Calculated properties

Si2Br [R-3m]
functional: rev-vdW-DF2
remark: without LO-TO splitting
maximum zone-center phonon frequency (no LO-TO splitting): 508 cm^-1

Ba₃O₉Sc₂W [P-3m1]
functional: GGA-PBEsol
static dielectric constant: 38.0

Au₂IrZn₃Zr₃ [P-62m]
functional: GGA-PBEsol
intrinsic resistivity at 300 K: 60.4 μΩ-cm

Ge₃LaPt [I4mm]
functional: DFT-LDA
N(E) within ~0.2 eV of E_F: 0.286 states/eV per atom

CoFeNi₂ [P4/mmm], (001) in-plane biaxial strain of +2%
functional: r²SCAN
volume: 11.1 Å^3/atom

AlGaLaPd [R3m]
functional: GGA-PBEsol
elastic stiffness c13: 50.52 GPa
elastic stiffness c33: 110.3 GPa
elastic stiffness c44: 44.05 GPa
orientationally averaged unscreened plasma frequency: 4.064 eV
basal-plane Drude plasma energy ħω_p: 4.658 eV
c-axis unscreened plasma energy: 2.480 eV

Li5PS [P4/mmm], +0.8% uniaxial strain along [001]
functional: DFT-LDA
calculated E_g (direct): 1.999 eV

Al₂BiO₆Sc [R3]
functional: PET-OMAD-S (machine-learned potential)
bulk modulus B: 168 GPa

MnMoNbTa [Imm2]
functional: DFT-LDA
N(E) within ~0.4 eV of E_F: 0.668 states/eV per atom

GeHf [Cmcm]
functional: r²SCAN
volume: 18.1 Å^3/atom

Na2BiOF5 [I4mm]
functional: SevenNet-0 (machine-learned potential)
volume: 18.2 Å^3/atom

Ba₂Cl₂MgS₂ [I4/mmm]
functional: rev-vdW-DF2
calculated energy gap: 2.33 eV

TiSi2-type Al₂Ru, +1.5% uniaxial deformation along [010], cell otherwise fixed
functional: evGW0@r2SCAN
calculated E_g (direct): 1.525 eV

Ca₂GeP₂Pd₄Si [Amm2]
functional: r²SCAN
Debye temperature Θ_D from the average sound velocity: 335.7 K

Ag₇Cu [Fmmm]
functional: EAM (force field)
volume: 16.6 Å^3/atom

CrFeMn₂Ta₂ [C2/m]
functional: r²SCAN
remark: doubtful
formation energy: -0.05 eV/atom

delafossite PdCoO2 [R-3m], +1.5% uniaxial strain along [1-100]
functional: PBEsol+DMFT
maximum long-time d-shell magnetic moment in the paramagnetic phase: 0.093 μB
largest instantaneous d-shell magnetic moment: 1.035 μB
effective mass enhancement: 1.256

S₅SeSn₂Ti [P3m1]
functional: DFT-LDA
volume: 21.0 Å^3/atom

Ca2PtIn [P4/mmm]
functional: GGA-PBEsol
N(E) within ~0.2 eV of E_F: 0.496 states/eV per atom
G_VRH: 22.02 GPa
VRH-averaged elastic modulus E: 57.92 GPa
elastic stiffness c11: 81.35 GPa
elastic stiffness c12: 40.74 GPa
elastic stiffness c13: 47.29 GPa

Al₄AsP₂Sb [I-42m]
functional: GGA-PBEsol
elastic stiffness c13: 55.22 GPa
elastic stiffness c33: 107.4 GPa
elastic stiffness c44: 50.01 GPa
ν (Hill average): 0.274
H_V (empirical estimate): 5.882 GPa
aggregate compressional wave velocity V_P: 6.145 km s⁻¹

GeS₄Sn [I-4], (100) in-plane biaxial strain of +3%
functional: r²SCAN
remark: without LO-TO splitting
maximum zone-center phonon frequency (no LO-TO splitting): 386 cm^-1

Cr₂Mo₃TiV₆ [Immm]
functional: HSE03
N(E) within ~0.4 eV of E_F: 0.901 states/eV per atom
E_mix (ref. V₂MoCr and V₂MoTi, both Fm-3m): -4.173 meV/atom

Hf₃NTa [Pm-3m]
functional: r²SCAN
ν (Hill average): 0.255
aggregate compressional wave velocity V_P: 4.801 km s⁻¹
v_t (polycrystal): 2.755 km s⁻¹
Debye temperature Θ_D from the average sound velocity: 351.6 K

In₂KLiSe₄ [I-4]
functional: GGA-PBEsol
elastic stiffness c33: 15.29 GPa
elastic stiffness c44: 10.80 GPa
ν (Hill average): 0.360
aggregate compressional wave velocity V_P: 2.617 km s⁻¹
v_t (polycrystal): 1.223 km s⁻¹
Debye temperature Θ_D from the average sound velocity: 133.5 K

Ge₂Pb₂S₃Se [R-3m], at the lattice parameters of Pb₂Sn₂S₃Se
functional: r²SCAN
calculated energy gap: 0.60 eV

Be₃Se₄Zn [P-43m], at 10 GPa
functional: GGA-PBEsol
softest optical mode frequency at q = 0 (negative if unstable): 91.75 cm^-1
average electronic part of the relative permittivity: 6.559
direction-averaged n(0): 2.561
signed birefringence (n_ε − n_ω): 0.000

AlPdTe₄ [C2/m], (001) in-plane biaxial strain of -1.6%
functional: r2SCAN+SOC
calculated energy gap: 0.00 eV

AlNi₂Ta [P4/mmm]
functional: HSE
N(E) within ~0.2 eV of E_F: 0.510 states/eV per atom
G_VRH: 80.69 GPa
VRH-averaged elastic modulus E: 213.1 GPa
elastic stiffness c11: 256.8 GPa
elastic stiffness c12: 180.4 GPa
elastic stiffness c13: 152.9 GPa

Au₃PdTa₂ [P4mm]
functional: HSE
remark: doubtful: the cell is unstable against strain in DFT
elastic stiffness c11: 184.2 GPa
elastic stiffness c12: 278.0 GPa
elastic stiffness c13: 167.2 GPa
elastic stiffness c33: 328.9 GPa
elastic stiffness c44: 89.81 GPa

Bi₂O₇Te₂ [C2/m], uniaxial strain ε = -1% along [100]
functional: HSE
calculated energy gap: 3.58 eV

Hf₂O₈TiZr [Imm2]
functional: HSE
volume: 12.0 Å^3/atom

BrCl₂Ga [C2/m]
functional: PET-OMAD-S+D3(BJ) (machine-learned potential)
volume: 28.1 Å^3/atom